Computed values

DFT (LDA) run on TaCu2Co3Al3 in Amm2, no. 38 (remark: doubtful: it includes the strain energy of another functional's geometry) finished: E_mix (ref. CuCoAl and TaCoAl, both P-62m) = 4.044 meV per atom